{"compound": "V2O5 (vanadium oxide)", "space_group": "P21/c, #14", "system": "2D sheet, 2L", "method": "N12", "ionization energy [eV]": 8.75}
{"compound": "In5AlP3Sb3", "space_group": "Cm, #8", "system": "antimony-site tellurium (next to 4 In), 1 out of 9", "method": "DFT (r2SCAN)", "remark": "doubtful", "substitution energy [eV]": -0.06}
{"compound": "intermetallic Zr3CoAl3Sn2", "space_group": "P31m, #157", "system": "neutral aluminum vacancy defect, supercell size: 27 atoms", "method": "DFT (r2SCAN)", "density of states within about 0.4 eV of the Fermi level [states/eV per atom]": 0.511, "spin polarisation near the Fermi level [%]": 13.52, "net spin moment of the cell [μB]": 4.047, "largest spin moment on one atom [μB]": 1.091}
{"compound": "epsilon carbide (Fe3C)", "system": "neutral native carbon interstitial, 24-site supercell, μ_C at the C-rich limit", "method": "N12", "remark": "doubtful: it includes the strain energy of another functional's geometry", "defect formation energy [eV]": 1.05}
{"compound": "AgBC4N4", "space_group": "P-43m, #215", "system": "boron-site gallium, 1 out of 4", "method": "hybrid DFT (HSE06)", "calculated widest gap near the Fermi level [eV]": 5.825, "calculated gap between filled and empty levels [eV]": 5.825}
{"compound": "Al6C3N2", "space_group": "R-3m", "system": "F substituting for N, 1 in 8", "method": "BLYP", "remark": "doubtful: it includes the strain energy of another functional's geometry", "substitution energy [eV]": 0.09}
{"compound": "wolframite-type FeMoO4", "space_group": "P2/c", "system": "(110) surface, 10.7 Å film", "method": "DFT (r2SCAN)", "remark": "doubtful", "net moment [μB/atom]": 0.65}
{"compound": "Mg2InN (magnesium indium nitride)", "space_group": "P63/mmc, #194", "method": "DFT (r2SCAN)", "energy of formation [eV/atom]": -0.56}
{"compound": "AuIn2", "space_group": "Fm-3m", "method": "hybrid DFT (HSE06)", "density of states within about 0.4 eV of the Fermi level [states/eV per atom]": 0.302}
{"compound": "Cd3Zn5S4Se4", "space_group": "P3m1", "method": "DFT (r2SCAN)", "lattice constant a [Å]": 4.014, "lattice constant c [Å]": 26.65}
{"compound": "Gd5Sb3 (gadolinium antimonide)", "space_group": "P63/mcm, #193", "system": "neutral native antimony interstitial, supercell size: 32 atoms", "method": "DFT-PBEsol", "density of states within about 0.4 eV of the Fermi level [states/eV per atom]": 1.914, "spin polarisation near the Fermi level [%]": -70.97, "largest spin moment on one atom [μB]": 7.312}
{"compound": "intermetallic Cu3Au2Sn", "space_group": "C2, #5", "method": "DFT (r2SCAN)", "reflectance at 589 nm [%]": 66.69, "refractive index at 589 nm": 1.986, "extinction coefficient at 193 nm": 1.797}